* rutile stannic oxide, (Al_Sn + In_Sn) complex, in its lowest form at each charge: HSE06 (remark: the pair may not be bound; not checked against measurements) ΔE_f (q = -2, E_F = E_VBM) at a hydrostatic volume change ΔV/V_0 = -1.5% -44 meV, ΔE_f (q = -2, E_F = E_VBM) at a hydrostatic volume change ΔV/V_0 = +1.5% 34 meV, E_form(ε_biax = -2%) − E_form(ε_biax = 0), (001) plane, q = -2, E_F = E_V -19 meV, E_form(ε_biax = +2%) − E_form(ε_biax = 0), (001) plane, q = -2, E_F = E_V -22 meV, formation energy change ΔE_form at the VBM for defect charge -2 (uniaxial stress ∥ [100], -1% strain) 4 meV, formation energy change ΔE_form at the VBM for defect charge -2 (uniaxial stress ∥ [100], +1% strain) 5 meV
* Al(C2H5)3I* → Al(C2H5)3* + I* step on the (001) face of Al/Cu-terminated η2-CuAl, indexed with b < c < a: r2SCAN+rVV10//rev-vdW-DF2 (remark: the same calculation in rev-vdW-DF2 missed its lab check; only an estimate, as no saddle converged) E_TS − E_IS, with the adsorbed reactant as initial state 0.69 eV